compound, space group, case, functional, remark, result
cleavage by aqueous HF of the Hf–N bond in a Hf(OH)₃-NHHf(OH)₃ cluster modeling the oxidized surface of hafnium nitride, -, "3 further explicit waters, etchant at 1 mol/L, a path on which the metal first binds the new group", ωB97M-V/C-PCM//B3LYP-D4, "this method missed its lab check; rough, as its top isn't a saddle; the metal has fewer neighbors than in many solids, so may react far more easily than its film; the metal may hold too few waters; ωB97M-V's barriers on metals are below measured ones; forms with a further bridge, which can be much lower, were left out", activation free energy at 25 °C (largest rise from the reactants or any earlier minimum) 50.7 kJ mol⁻¹; lg(k/s⁻¹) per bond from Eyring theory at 25 °C and c(etchant) = 1 mol/L 3.9
alpha-Al₂O₃, "R3̄c, rhombohedral", "Nᵢ, charge +1, spin 1, about C1 symmetry, nucleus: Al with 6 O at 1.79 to 1.99 Å, 2.4 Å from the atom with the most spin", PBEsol on HSE06 geometries, "a lower, rearranged state exists; the ground state is unsure", ²⁷Al quadrupolar coupling constant 5.34 MHz; site spin magnetisation (Voronoi-cell integration) 0.010 electrons
added Ru atom in a-La₂Si₂O₇, -, "charge -1, Fermi level at mid-gap, mean over cells' lowest sites", DD-PBE0 on r2SCAN geometries, not checked against measurements; a learned potential made the glass, formation energy with μ_Ru set to the energy of an isolated Ru atom -0.32 eV
H interstitial at the SiO₂/Si₀.₇₅Ge₀.₂₅(110) interface (Si₀.₇₅Ge₀.₂₅ strained to Si), -, "0.1 Å into the Si0.75Ge0.25 from interface 2, bonded to 1 O at charge +1, bonded to 1 Si at charge -1, Fermi level at the VBM of Si0.75Ge0.25, against H2 molecules", hybrid DFT (HSE06), one site in one model; not checked against measurements, E_f (q = 0) 1.47 eV; E_f (q = -1) 1.70 eV
Si₀.₅Ge₀.₅(100)(2×1) surface with one hydrogen atom bonded to each end of every dimer, -, "C atom (in C2H5Zn; bonded to 3 H and C) of reacted ZnEt2 (split into C2H5Zn (on Ge) and C2H5 (on Si)), coverage 0.82 per nm²", PBEsol ΔSCF on r2SCAN+rVV10 geometries, not checked against measurements; one random arrangement of the alloy; other products may be lower, core-level C 1s binding-energy shift (relative to C bonded to 3 H and C in gaseous ZnEt2) -0.67 eV
a-TiO₂ with a surface OH coverage of 4.1 per nm², -, "reaction C5H7O2* + H2O → Hacac + OH* at a full inhibitor layer of acetylacetone (enol) (bound by Hacac + OH* → C5H7O2* + H2O; 2.0 per nm²), 1.46 nm² cell, gas at 10 Pa", transition-state theory on rev-vdW-DF2//r2SCAN+rVV10, r2SCAN+rVV10 missed its lab check on layers' densities and losses; one patch of a glass that a learned potential made; the loss may only thin the layer, "log10 of the net rate per site in s⁻¹ at 150 °C, ignoring competing reactions -0.8; log10 of the net rate per site in s⁻¹ at 250 °C, ignoring competing reactions -0.4; log10 of the net rate per site in s⁻¹ at 350 °C, ignoring competing reactions -0.2; log10 of the net rate per site in s⁻¹ at 450 °C, ignoring competing reactions 0.0"
process H₂O₂ + Ge(OH)₃(NHGe(OH)₃) → Ge(OH)₃(OOH) + Ge(OH)₃(NH₂) in the aqueous phase, -, "undissociated molecules at 1 mol/L in pure water, no explicit solvent", PBE0-D3(BJ)/SMD//B3LYP-D4, checked against only a few measurements, ΔrG(25 °C) 1.8 kJ mol⁻¹
clean (2 × 1) Si(001) surface, -, "gain peak (mostly the symmetric Si-H stretch of SiH2 bonded to C and Si) in the infrared difference spectrum (after less before, reacting groups only, field normal to the surface, 20 cm-1 line width) of the step Si2H6(g) → Si2H5* + H* (at the two atoms of one dimer (bare Si and bare C)), 2.4 nm² cell", r2SCAN+rVV10, the product may have lower forms, harmonic frequency ω 2172 cm-1
non-crystalline In–Ga–Zn oxide with [In]:[Ga]:[Zn] = 1:1:4, -, "O atom (of a hydroxyl; neighbours Zn at 1.96 Å (which has 4 O), Zn at 2.01 Å (4 O), In at 2.36 Å (5 O); H at 0.980 Å; 0.98 Å from the defect) at interstitial H (charge +1; as a hydroxyl; nearest metals Zn at 2.3 Å, Zn at 2.4 Å, Zn at 2.5 Å, Zn at 2.6 Å and In at 2.7 Å)", LAK ΔSCF on r2SCAN geometries, "a learned potential made the glass; without the cell's charged background, about 0.2 eV higher per unit of positive charge", O 1s core-level binding energy shift relative to the O average in the defect-free film 2.10 eV
"dehydrated a-SiO₂ (strained, exposed Si sites, 1.4 free OH nm⁻²)", -, "O atom (in CHO2; bonded to C, and to Si of the surface) of reacted HCOOH (split into CHO2 (on Si) and H (on O)), coverage 0.69 per nm²", PBEsol ΔSCF on r2SCAN+rVV10 geometries, "not checked against measurements; one small patch, and a learned potential made the glass; the surface is metastable, as it has a lower form; other products may be lower", O 1s binding energy shift relative to O bonded to C in gas-phase HCOOH 0.72 eV
H interstitial in amorphous In-Ga-Zn-O (In:Ga:Zn = 2:1:3), -, "162-atom sample no. 1, Fermi level at the conduction band minimum, against ½H2", HSE06 (relaxed in HSE06), a learned potential made the glass; not checked against measurements, "formation energy of the energetically most favourable site, charge +1 -1.36 eV; minimum E_form over sites (q = -1, non-hydride structures omitted at q = -1) 0.70 eV"
gaseous Ti(NEtMe), -, name: (ethylmethylamido)titanium, PBE0-D3(BJ)//ωB97X-D3(BJ), "the doublet is spin-contaminated, so the true gap may differ much; a ground state's spin is unsure", ΔE_elec (doublet − quartet) 0.37 eV
"initially bare TiN(100), after adsorbing 8.4 O per nm²", -, 0.71 nm² cell, r2SCAN+rVV10, "a rebuilt layer, which a real surface needn't reach; the slab may be too thin", "average Bader charge before modification on lifted surface Ti bonded to 4 added O 1.84 e; mean Bader charge on the modified surface, lifted Ti bonded to 4 added O 2.25 e; average pre-modification Ti–N bond distance over the unbroken backbonds of lifted surface Ti coordinated to 4 added O 2.115 Å; average length of the intact Ti–N back bonds after surface modification (lifted surface Ti bonded to 4 added O) 1.908 Å"
P substituting for Si at the tetragonal MoSi₂(110)/Ti-terminated TiN(111) coincidence interface, -, "most stable site, one solute atom per 0.71 nm², matched at 4:9 surface cells, rotated by 0.1°, TiN strained by 0.9% and 0.6%", DFT (r2SCAN), "an idealized interface, with no sites tried inside the TiN", "shortest P–Ti interatomic distance involving the solute 2.39 Å; shortest P–Mo interatomic distance involving the solute 2.44 Å; shortest P–Si interatomic distance involving the solute 2.51 Å; net Bader charge of the P solute -0.98 e; atomic magnetic moment of the P solute, Hirshfeld partitioning 0.00 Bohr magnetons; Voronoi cell volume of the P solute 13.0 Å³"
Ge–Sn bond cleavage in Ge(OH)₃-SnH₃ (a cluster model of GeSn) by HF in aqueous solution, -, "3 further explicit waters, etchant at 1 mol/L, associative path", ωB97M-V/SMD//B3LYP-D4, this method missed its lab check, "ΔG of the reactant complex vs. separated reactants (25 °C) 21.0 kJ mol⁻¹; ΔG of TS1 for Ge-F bond formation at 25 °C with respect to the separate reactants 59.5 kJ mol⁻¹; free-energy difference at 25 °C (first intermediate, an adduct, minus separated reactants) 50.7 kJ mol⁻¹; G_rel of intermediate 2 after bond scission and attachment of a new group to the center (25 °C, reference: separated reactants) 126.8 kJ mol⁻¹; relative Gibbs energy of the third transition state (hydrogen transfer, 25 °C, separated reactants = 0) 135.0 kJ mol⁻¹; G_rel of the product complex (25 °C, reference: infinitely separated reactants) 32.7 kJ mol⁻¹"
zincblende ZnSe, "F4̄3m, cubic", "Sn_Zn, in the growth that favours it most, with chemical potentials relative to the elements of -0.54 eV for Sn and -1.33 eV for Zn", r2SCAN with HSE06 band edges, not checked against measurements, E_form at the VBM (q = +2) -0.98 eV; E_form at the VBM (q = +1) 0.11 eV; E_form at the VBM (q = 0) 1.61 eV; E_form at the VBM (q = -1) 4.77 eV; defect formation energy at mid-gap 1.32 eV
Ti at the Rh(111)/β-Si₃N₄(0001) coincidence interface, -, "one solute atom per 1.56 nm², matched at 25:3 surface cells, rotated by 30°, Si3N4 strained by 2% and 2%", DFT-PBEsol, "the same calculation in r2SCAN missed its lab check; an idealized interface, with no sites tried inside the Si3N4", "Δ(2γ_int) per solute atom in the Rice-Wang model, solute on the Rh fracture surface (negative = embrittling) 0.09 eV"
the reaction C2H2* → CHC* + H* on Si-terminated TiSi(210) (axes b < c < a), -, -, harmonic transition-state theory on RPBE//rev-vdW-DF2, -, "log10 of the rate constant of the forward reaction in s⁻¹ at 200 °C 0.0; log10 of the rate constant of the forward reaction in s⁻¹ at 300 °C 2.3; log10 of the rate constant of the forward reaction in s⁻¹ at 400 °C 4.0; log10(k_rev/s⁻¹) at 300 °C, per site at unit coverages 7.4; log10 of the reactive uptake coefficient per gas-surface collision at T = 300 °C -0.1"
bare TiSi₂ (001) substrate (C54 phase), -, "surface Ti atom (bonded to 8 Si, and to N of the adsorbate; 0.1 Å below the adsorbate-free surface's top heavy atom) beside adsorbed atomic N, coverage 0.64 per nm²", r2SCAN+rVV10, "the thin slab distorts; the surface is metastable, as it has a lower form", min. Ti-Si bond distance 2.54 Å; largest bond length d(Ti–Si) 2.98 Å; Ti(surface)-N(adsorbate) bond distance 2.48 Å
Sn on Mo's site in free-standing monolayer 2H-MoSe2, -, -, hybrid DFT (HSE06), such values missed their lab check, (0/1+) thermodynamic transition level above the valence band edge 0.35 eV; (0/1+) thermodynamic transition level below the conduction band edge 1.63 eV; ε(+1/0) vs. vacuum -5.37 eV; (1-/0) thermodynamic transition level above the valence band edge 1.08 eV; (1-/0) thermodynamic transition level below the conduction band edge 0.89 eV; ε(0/-1) vs. vacuum -4.64 eV
zincblende GaAs, "F4̄3m, cubic", "As_Ga-N_As pair, charge 0, atom: N with 3 Ga at 1.92 to 1.93 Å, part of the defect", HSE06 ΔSCF on r2SCAN geometries, such values missed their lab check; one k-point can split like atoms by about 0.3 eV, ΔEB(N 1s) relative to N_As (q = 0) -1.44 eV
tetragonal ZrO₂, -, Ti_Zr, hybrid DFT (HSE06), this charge state isn't settled, "shortest Ti–O bond length, q = -2 2.18 Å; displacement of Ti from the lattice site in charge state -2 0.00 Å"
non-defect Si–Si bond near the interface of Si(001) covered by Si₄O₅N₂, -, "0.1 Å into the amorphous Si4O5N2 from interface 2, total charge 0, reaction: among the atoms of Si-Si + H2O, a step that breaks Si-Si and O-H and forms Si-H, Si-O and Si-H", HISS + transition-state theory with a kT/h prefactor, one path at one site in one model; a more direct path may be much lower; not checked against measurements, "log10(k_forward [s⁻¹]), ZPE included, at 125 °C -15.0; log10(k_forward [s⁻¹]), ZPE included, at 400 °C -3.4; log10 kr (s⁻¹, ZPE-corrected, T = 125 °C) 4.8; log10 kr (s⁻¹, ZPE-corrected, T = 400 °C) 8.3"
step in which adsorbed N₂H₄ and adsorbed O react to give adsorbed NH₂NH and adsorbed OH on Ru(101̄5), -, -, optB88-vdW//rev-vdW-DF2, not checked against measurements, reaction energy for separately adsorbed reactants and products -0.14 eV